Simulation summary

We ran r²SCAN+rVV10 on melt-quenched amorphous ZTO (Sn:Zn = 53:47) (remark: a learned potential made the glass) and found that its phonon heat capacity Cv(100 K) in the harmonic approximation is 0.185 J g⁻¹ K⁻¹, its phonon heat capacity Cv(150 K) in the harmonic approximation is 0.268 J g⁻¹ K⁻¹, its phonon heat capacity Cv(200 K) in the harmonic approximation is 0.332 J g⁻¹ K⁻¹, its phonon heat capacity Cv(250 K) in the harmonic approximation is 0.379 J g⁻¹ K⁻¹, its phonon heat capacity Cv(300 K) in the harmonic approximation is 0.414 J g⁻¹ K⁻¹ and its phonon heat capacity Cv(400 K) in the harmonic approximation is 0.457 J g⁻¹ K⁻¹. When melt-quenched amorphous aluminum phosphorus boron oxide (P/(Al+P+B) = 0.27, B/(Al+P+B) = 0.21) is calculated with r²SCAN+rVV10 (remark: a learned potential made the glass), the phonon heat capacity Cv(100 K) in the harmonic approximation is 0.269 J g⁻¹ K⁻¹, the phonon heat capacity Cv(150 K) in the harmonic approximation is 0.425 J g⁻¹ K⁻¹, the phonon heat capacity Cv(200 K) in the harmonic approximation is 0.562 J g⁻¹ K⁻¹, the phonon heat capacity Cv(250 K) in the harmonic approximation is 0.678 J g⁻¹ K⁻¹, the phonon heat capacity Cv(300 K) in the harmonic approximation is 0.774 J g⁻¹ K⁻¹ and the phonon heat capacity Cv(400 K) in the harmonic approximation is 0.919 J g⁻¹ K⁻¹.